DFT results

formula	space group	system	theory	remark	result
4H-CSi	-	C vacancy neighboring vanadium incorporated on the Si sublattice, at the hexagonal C site and the quasi-cubic Si site, total magnetic moment 0 μB (charge -1) and 1 μB (charge -2), metastable state of charge -1	r2SCAN	may be a broken-symmetry spin state; such values missed their lab check	structural relaxation energy of the q = -1 state from the atomic positions of the q = -2 state 0.36 eV; Huang–Rhys factor S for relaxation in charge state -1 from the geometry of charge state -2 7.1; ħω_eff, charge state q = -1, along the -1/-2 configuration coordinate 42 meV; structural relaxation energy of the q = -2 state from the atomic positions of the q = -1 state 0.36 eV; Huang–Rhys factor S for relaxation in charge state -2 from the geometry of charge state -1 6.9; ħω_eff, charge state q = -2, along the -1/-2 configuration coordinate 44 meV
bixbyite In2O3	-	N_O, μ_tot(q = +3) = 2 μB, μ_tot(q = +2) = 1 μB	HSE06	from an extrapolated curve; such values missed their lab check	structural relaxation energy of the q = +2 state from the atomic positions of the q = +3 state 1.40 eV; Huang–Rhys factor S for relaxation in charge state +2 from the geometry of charge state +3 45
wurtzite BeO	P63mc	vacancy of O, net spin 1 μB at charge +1 and 0 μB at charge 0	DD-r²SCAN	such values missed their lab check	structural relaxation energy of the q = +1 state from the atomic positions of the q = 0 state 1.93 eV; Huang–Rhys factor S for relaxation in charge state +1 from the geometry of charge state 0 23; ħω_eff, charge state q = +1, along the +1/0 configuration coordinate 76 meV; structural relaxation energy of the q = 0 state from the atomic positions of the q = +1 state 1.87 eV; Huang–Rhys factor S for relaxation in charge state 0 from the geometry of charge state +1 21; ħω_eff, charge state q = 0, along the +1/0 configuration coordinate 82 meV
α-quartz O2Si	P3221	B_i, total magnetic moment 0 μB for q = +1 and 1 μB for q = 0, metastable configuration at q = 0	HISS	one charge is never the lowest (negative U); from an extrapolated curve; such values missed their lab check	structural relaxation energy of the q = 0 state from the atomic positions of the q = +1 state 1.79 eV; Huang–Rhys factor S for relaxation in charge state 0 from the geometry of charge state +1 67
alpha-Al2O3	R-3c	Zr_Al, μ_tot(q = +1) = 0 μB, μ_tot(q = 0) = 1 μB	HSE06	such values missed their lab check	structural relaxation energy of the q = +1 state from the atomic positions of the q = 0 state 1.17 eV; Huang–Rhys factor S for relaxation in charge state +1 from the geometry of charge state 0 14; ħω_eff, charge state q = +1, along the +1/0 configuration coordinate 73 meV; structural relaxation energy of the q = 0 state from the atomic positions of the q = +1 state 1.17 eV; Huang–Rhys factor S for relaxation in charge state 0 from the geometry of charge state +1 15; ħω_eff, charge state q = 0, along the +1/0 configuration coordinate 72 meV
zinc-blende GaP	F-43m	Cu_Ga, μ_tot(q = -1) = 1 μB, μ_tot(q = -2) = 0 μB	r2SCAN	such values missed their lab check	structural relaxation energy of the q = -1 state from the atomic positions of the q = -2 state 0.10 eV; Huang–Rhys factor S for relaxation in charge state -1 from the geometry of charge state -2 4.7; ħω_eff, charge state q = -1, along the -1/-2 configuration coordinate 17 meV; structural relaxation energy of the q = -2 state from the atomic positions of the q = -1 state 0.11 eV; Huang–Rhys factor S for relaxation in charge state -2 from the geometry of charge state -1 5.0; ħω_eff, charge state q = -2, along the -1/-2 configuration coordinate 18 meV
alpha-Ge	-	O_i–Bi_Ge pair, μ_tot(q = 0) = 1 μB, μ_tot(q = -1) = 0 μB	r2SCAN	one charge is never the lowest (negative U); the pair isn't bound at some charges; such values missed their lab check	structural relaxation energy of the q = 0 state from the atomic positions of the q = -1 state 0.17 eV; Huang–Rhys factor S for relaxation in charge state 0 from the geometry of charge state -1 21; ħω_eff, charge state q = 0, along the 0/-1 configuration coordinate 8 meV; structural relaxation energy of the q = -1 state from the atomic positions of the q = 0 state 0.37 eV; Huang–Rhys factor S for relaxation in charge state -1 from the geometry of charge state 0 24; ħω_eff, charge state q = -1, along the 0/-1 configuration coordinate 15 meV
beta-N4Si3	-	H_i–V_Si pair, total magnetic moment 0 μB for q = +1 and 1 μB for q = 0, metastable configuration at q = 0	r2SCAN	the same atoms are lower as another defect; the spin is unsure; such values missed their lab check	structural relaxation energy of the q = +1 state from the atomic positions of the q = 0 state 1.23 eV; Huang–Rhys factor S for relaxation in charge state +1 from the geometry of charge state 0 19; ħω_eff, charge state q = +1, along the +1/0 configuration coordinate 60 meV; structural relaxation energy of the q = 0 state from the atomic positions of the q = +1 state 1.23 eV; Huang–Rhys factor S for relaxation in charge state 0 from the geometry of charge state +1 18; ħω_eff, charge state q = 0, along the +1/0 configuration coordinate 64 meV
monoclinic Ga2O3	-	V_O–Zr_Ga pair, Ga site with 6 O at avg. 2.00 Å and O site with 4 Ga at avg. 2.01 Å, spin moment 1 μB for charge +2 and 0 μB for charge +1, metastable state at charges +2 and +1	HSE06	one charge is never the lowest (negative U); the pair isn't bound at some charges; such values missed their lab check	structural relaxation energy of the q = +2 state from the atomic positions of the q = +1 state 1.22 eV; Huang–Rhys factor S for relaxation in charge state +2 from the geometry of charge state +1 43; ħω_eff, charge state q = +2, along the +2/+1 configuration coordinate 24 meV; structural relaxation energy of the q = +1 state from the atomic positions of the q = +2 state 1.22 eV; Huang–Rhys factor S for relaxation in charge state +1 from the geometry of charge state +2 38; ħω_eff, charge state q = +1, along the +2/+1 configuration coordinate 27 meV
hexagonal La2O3	-	Sn_La, total magnetic moment 0 μB for q = +1 and 1 μB for q = 0, metastable configuration at q = 0	DD-r²SCAN	one charge is never the lowest (negative U); such values missed their lab check	structural relaxation energy of the q = +1 state from the atomic positions of the q = 0 state 2.30 eV
ZB AsGa	-	V_As–O_As pair, total magnetic moment 1 μB for q = -1 and 0 μB for q = -2, metastable configuration at q = -1	DD-r²SCAN	one charge is never the lowest (negative U); the same atoms are lower as another defect; such values missed their lab check	structural relaxation energy of the q = -1 state from the atomic positions of the q = -2 state 0.38 eV; structural relaxation energy of the q = -2 state from the atomic positions of the q = -1 state 0.56 eV
monoclinic HfO2	-	V_O–Mg_Hf pair, 3-coordinate O site, mean O–Hf bond length 2.08 Å, spin-only moments 0 μB (charge 0) and 1 μB (charge -1), charge 0 in a higher-lying local minimum	HSE06	such values missed their lab check	structural relaxation energy of the q = 0 state from the atomic positions of the q = -1 state 1.22 eV; Huang–Rhys factor S for relaxation in charge state 0 from the geometry of charge state -1 38; ħω_eff, charge state q = 0, along the 0/-1 configuration coordinate 27 meV; structural relaxation energy of the q = -1 state from the atomic positions of the q = 0 state 1.16 eV; Huang–Rhys factor S for relaxation in charge state -1 from the geometry of charge state 0 36; ħω_eff, charge state q = -1, along the 0/-1 configuration coordinate 27 meV